Computed values

HSE06 run on Sn2Pd4YMg (R-3m), (11-20)-oriented surface, 6.9 Å film finished: workfunction = 4.04 eV
PBEsol run on ZrCo2P2 (I4/mmm), (100) surface, 7.3 Å film finished: workfunction = 4.58 eV
PBEsol run on FeP4 (C2221), (001) surface, 10.9 Å film finished: workfunction = 5.30 eV
r2SCAN run on InAg (P6/mmm), (10-10)-oriented surface, 13.1 Å film finished: workfunction = 4.10 eV
optB88-vdW run on NiBaSi (P4/nmm), (101)-oriented surface, 11.1 Å film finished: workfunction = 2.56 eV
LDA run on AlIr4 (I4/m), (110)-oriented surface, 8.5 Å film finished: workfunction = 5.53 eV
r2SCAN+SOC run on V4AuSiC2 (P-6m2), (11-20) surface, 4.4 Å film finished: workfunction = 4.15 eV
PBEsol run on Ta3C2 (R-3c), (10-11)-oriented surface, 6.7 Å film finished: workfunction = 3.76 eV
PBEsol run on FeCo2 (I4/mcm), (101)-oriented surface, 3.4 Å film finished: workfunction = 4.37 eV
r2SCAN run on Ga2CuPd3 (P4/mmm), (110)-oriented surface, 4.4 Å film (remark: doubtful) finished: workfunction = 4.72 eV
r2SCAN run on W3V4 (I4/mmm), (101)-oriented surface, 9.1 Å film finished: workfunction = 3.98 eV
HSE06 run on Ni5Pt2 (C2/m), (100)-oriented surface, 7.9 Å film (remark: doubtful) finished: workfunction = 4.62 eV
PBEsol run on MoZr5 (P4/mmm), (110)-oriented surface, 9.3 Å film finished: workfunction = 4.16 eV
LDA run on BiInSc4N2 (P-6m2), (11-20)-oriented surface, 8.2 Å film finished: workfunction = 3.63 eV
BEEF-vdW run on In2Ag2Au3 (C2/m), (100)-oriented surface, 17.7 Å film finished: workfunction = 4.50 eV
optB88-vdW run on LaZnRhGe2 (I-4m2), (100) surface, 6.2 Å film finished: workfunction = 3.87 eV
HSE06 run on GaAu2Sb (I-42d), (110)-oriented surface, 9.6 Å film (remark: doubtful: the cell's symmetry or starting geometry may have kept it from a lower structure) finished: workfunction = 4.71 eV
r2SCAN run on florenskyite (FeTiP), (001)-oriented surface, 6.7 Å film (remark: doubtful) finished: workfunction = 3.93 eV
vdW-DF2 run on Y6Au5Sn (Cmmm), (010) surface, 15.2 Å film finished: workfunction = 3.76 eV
LDA run on MgNi5, (010) film, about 11 Å thick, with Au for the outermost Ni finished: workfunction = 5.51 eV
LDA run on TaZrHfS6 (Cm), sheet, 1 layer finished: workfunction = 5.51 eV
PBEsol run on Ti7Nb3, (100) film, about 13 Å thick (on the ordered crystal's own axes), with Ta for the outermost Ti finished: workfunction = 3.95 eV
HISS run on AlAg4La5 (P4/mmm), (110)-oriented surface, 10.6 Å film finished: workfunction = 2.88 eV
v2-sregTM run on BaPdAlSi2 (I-4m2), (100) surface, 4.3 Å film finished: workfunction = 3.24 eV
HSEsol run on Ni2CoMo2Si4 (P-3m1), (10-10)-oriented surface, 13.0 Å film finished: workfunction = 4.80 eV
r2SCAN run on LaNi3Zn2 (Cmcm), (110) surface, 6.1 Å film finished: workfunction = 3.30 eV
PBEsol run on PtCaGeSi2 (I4mm), (100)-oriented surface, 6.4 Å film finished: workfunction = 4.25 eV
PBEsol run on AlRuMo (I4mm), (110)-oriented surface, 10.4 Å film finished: workfunction = 4.67 eV
HSE06 run on UPdSn (P63/mmc), (10-10) surface, 8.5 Å film finished: workfunction = 4.73 eV
PBEsol run on Zr2MgN3 (Pnma), (001)-oriented surface, 14.3 Å film finished: workfunction = 2.69 eV
HSE06 run on Ga3V5 (I-4m2), (100)-oriented surface, 9.1 Å film finished: workfunction = 4.49 eV
r2SCAN run on CuAg3La4 (P4/mmm), (110)-oriented surface, 10.5 Å film finished: workfunction = 2.83 eV